Simulation summary

## Sc3Al3P2O6 [C2/m]
hybrid DFT (HSE06) results
calculated band gap: 2.27 eV

## intermetallic CaNi3Al2 [P6/mmm], external pressure of 2 GPa
DFT (PBEsol) results
remark: without LO-TO splitting
highest-frequency Γ mode without LO–TO splitting: 406 1/cm

## LuZr2NbO8 [I-4]
SevenNet-0+D3(BJ) (machine-learned potential) results
stiffness matrix element C11: 311.6 GPa
stiffness matrix element C12: 103.0 GPa
stiffness matrix element C13: 84.98 GPa
stiffness matrix element C33: 282.3 GPa
stiffness matrix element C44: 29.43 GPa

## magnesium calcium oxide (MgCaO2) [R-3m], ε_biax = -2.4% in the (0001) plane, all other strains zero
DFT (r2SCAN) results
frequency of the lowest Γ-point optical mode (negative values denote imaginary frequencies): 231.5 1/cm
mean electronic dielectric constant ε_∞: 3.384
mean long-wavelength refractive index: 1.840
optical anisotropy Δn (n_e − n_o): 0.011

## TiSn3SSe7 [P3m1]
HSE06+D3(BJ) results
average volume per atom: 23.2 Å3/atom

## CdAsP [C2]
DFT (PBEsol) results
Debye characteristic temperature from elastic data: 250.1 K

## intermetallic TiNbVW [F-43m], -1.5% (001) biaxial strain
hybrid DFT (HSE06) results
average volume per atom: 15.6 Å3/atom

## VMn3Ge2C2 [P3m1]
optPBE-vdW results
E_f: -0.21 eV atom⁻¹

## Cd2ZnS2Te [I-4m2]
DFT (PBEsol) results
average volume per atom: 25.5 Å3/atom

## Cu3Au-type TiPt3, +2% axial strain along [111] at fixed cross-section
hybrid DFT (HSE06) results
calculated band gap: 0.00 eV

## Ba2AgCuTe2F2 [P-4m2], external pressure of 4 GPa
M06-2X results
calculated E_g^dir: 5.077 eV

## cesium magnesium cadmium arsenide (CsMg2Cd2As3) [Pmmm], in the unit cell of CsMg2Zn2As3
DFT (r2SCAN) results
calculated E_g^dir: 0.873 eV

## intermetallic BaSr2MgAg2 [I4mm]
SG4 results
E_f: -0.12 eV atom⁻¹

## BaPtCdSn2 [Imm2]
MACE-MPA-0 (machine-learned potential) results
E_f: -0.60 eV atom⁻¹

## ordered Ta0.5Nb0.5As0.5Sb0.5 [Pc]
r²SCAN+SOC results
E_f: -0.34 eV atom⁻¹

## ordered In0.25Al0.75As [Cm]
DFT (PBEsol) results
remark: doubtful
mean electronic dielectric constant ε_∞: 10.53
mean long-wavelength refractive index: 3.245

## hafnium niobium germanide (HfNbGe2) [R-3m]
PET-MAD-S 1.6 (machine-learned potential) results
bulk elastic modulus: 139 GPa

## CsGeF3 [R3c]
DFT (PBEsol) results
average volume per atom: 21.3 Å3/atom

## SrLaPd6Au4 [Immm]
hybrid DFT (HSE06) results
remark: doubtful: the average over energy may be far from the value at the Fermi level itself, and can even change the other way
N(E) within ~0.4 eV of E_F: 0.277 states/eV per atom

## intermetallic BaAgGa3 [I4mm], +0.8% (001) biaxial strain
DFT (PBEsol) results
average volume per atom: 22.4 Å3/atom

## SrPd2Sb [R-3m]
hybrid DFT (HSE06) results
N(E) within ~0.2 eV of E_F: 0.370 states/eV per atom
⟨v_F⟩: 6.920 10⁵ m/s

## intermetallic ZrPtPd2 [P4/mmm]
DFT (PBEsol) results
remark: without LO-TO splitting
highest-frequency Γ mode without LO–TO splitting: 198 1/cm

## intermetallic AgLa3Y2 [P4/mmm]
DFT (PBEsol) results
E_f: -0.04 eV atom⁻¹

## vanadium molybdenum silicide (V5MoSi2) [P-4m2]
hybrid DFT (HSE06) results
remark: doubtful: it includes the strain energy of another functional's geometry
E_f: -0.56 eV atom⁻¹